Computed values

HSE06 predicts that Zn5HgO6 in C2/m has a mean distance from Zn to its 6 nearest neighbours of 2.169 Å.
r2SCAN predicts that Zn2Sb2O7 in C2/m has a mean distance from Zn to its 6 nearest neighbours of 2.232 Å.